Computed values

MS-PBEl predicts that SrMoTeO6 in P312 has a hole mass (harmonic mean over directions) of 1.500 m_e.

SevenNet-l3i5 (machine-learned potential) predicts that trigonal CaBSbO5 in P3_121, trigonal has a volume of 13.1 Å³/atom.